At the r2SCAN level, NiZn8Ga2 (space group C2/m) shows a colour CIELAB (L*) of 87, a colour CIELAB (a*) of 0.00, a colour CIELAB (b*) of -2 and a colour CIELAB (C*) of 2.

According to r2SCAN, SrAg2Zn (space group Cmcm) has a plasma frequency of 4.47 eV, a rms Fermi velocity of 7.05 ×10⁵ m/s, a resistivity times mean free path of 18.5 ×10⁻¹⁶ Ω m², a lowest plasma frequency of 4.26 eV, a highest plasma frequency of 4.63 eV and a resistivity times mean free path along best axis of 16.6 ×10⁻¹⁶ Ω m².

At the r²SCAN+rVV10 level, Rb2KSbS4 (space group I-42m) shows a field gradient Vzz (S) of 20.2 ×10²¹ V/m², a field gradient's asymmetry (S) of 0.01, a quadrupole coupling size (S) of 33.9 MHz and a highest NQR line (S) of 16.9 MHz.

According to r2SCAN, SrGaNpO6 (space group P-31c) has a quadrupole coupling size (Ga) of 0.427 MHz, a highest NQR line (Ga) of 0.213 MHz, a field gradient Vzz (Np) of 15.2 ×10²¹ V/m², a field gradient's asymmetry (Np) of 0.00, a field gradient Vzz (O) of -2.91 ×10²¹ V/m² and a field gradient's asymmetry (O) of 0.88.

According to r2SCAN, CoNi5Pt2 (space group I4/mmm) has an interband ε2 (0.5 eV) of 85, an interband ε2 (0.75 eV) of 43, an interband ε2 (1 eV) of 38, an interband ε2 (1.25 eV) of 39, an interband ε2 (1.5 eV) of 34 and an interband ε2 (2 eV) of 20.

According to r2SCAN, La2Ag2Ga3 (space group C2/m) has an elastic constant (C46) of -9.4 GPa.

According to HSE06, Cs2MnP2O7 (space group Pnma) has a calculated band gap of 5.02 eV.

At the r2SCAN level, Sc8As3PS4 (space group R-3m) shows a shear modulus of 67.1 GPa, a Young's modulus of 164 GPa, a Poisson ratio of 0.22, a density of 4.08 g/cm³, a hydrostatic bulk modulus of 97.1 GPa and a universal anisotropy index of 0.37.

According to HSE06, La2BiO5 (space group C2) has a calculated band gap of 2.01 eV.

According to r²SCAN + SOC, C13H10BrClN2PdS (space group P-1) has a valence spin splitting of 0.00 meV, a valence spin splitting coefficient α of 0.00 eV Å, a conduction spin splitting of 0.00 meV and a conduction spin splitting coefficient α of 0.00 eV Å.

According to r²SCAN+U, SrCrSi4O10 (space group P4/ncc) has a mean Bader charge (Sr) of 1.69 e, a mean Bader charge (Cr) of 1.47 e, a mean Bader charge (Si) of 3.35 e and a mean Bader charge (O) of -1.66 e.

At the r2SCAN level, Ce5Mg8Ge8 (space group C2/m) shows a volume of 23.7 Å³ per atom.

At the r2SCAN level, ScIrAs (space group P-62m) shows a shear modulus of 76.8 GPa, a Young's modulus of 201 GPa, a Poisson ratio of 0.31, a density of 10.5 g/cm³, a hydrostatic bulk modulus of 176 GPa and a universal anisotropy index of 0.24.

According to r2SCAN, La2Ag4Ga3Sn (space group P-4m2) has a volume of 22.0 Å³ per atom.

At the r2SCAN level, Ca13Pt2 (space group P-1) shows a states at the Fermi level of 0.87 per eV per atom.

According to r²SCAN+rVV10, BaHfS3 (space group C2/m) has a formation energy of -2.11 eV per atom.

According to r2SCAN, Hf2CuSi (space group P21/m) has a unscreened plasma energy of free electrons of 3.80 eV, a least unscreened plasma energy over polarisations of 2.90 eV, a lowest plasmon of 17.53 eV, a plasmonic quality −ε1/ε2 at 633 nm of 0.11, a sunlight absorbed by an opaque piece of 46 % and a daylight through a 10 nm film of 37 %.

According to r²SCAN+rVV10, C13H20Cl2N2Ru (space group Cc) has a volume of 9.4 Å³ per atom.

According to r²SCAN+U, double perovskite Ca2MnReO6 has a sizes of spin moments (with spin-orbit coupling, Mn) of 4.10 μB, a sizes of spin moments (with spin-orbit coupling, Re) of 0.33 μB and a net spin moment (with spin-orbit coupling) of 4.04 μB per formula unit.

According to r2SCAN, Pd6BiSb (space group Pmma) has a resistivity times mean free path along worst axis of 21.0 ×10⁻¹⁶ Ω m².

At the r2SCAN level, YScPd2Al4 (space group Amm2) shows a volume of 18.1 Å³ per atom.

According to r2SCAN, ordered Hf0.5Ti1.5Rh (space group P4mm) has a nearest neighbours (Ti–Rh) of 2.67 Å and a nearest neighbours (Hf–Rh) of 2.81 Å.

At the HSE06 level, Mg14CoFeO16 (space group P4/mmm) shows a calculated band gap of 3.30 eV.

According to r2SCAN, Hf2FeCoPt2Al2 (space group P-4m2) has a site moments (Co) of 1.65 μB.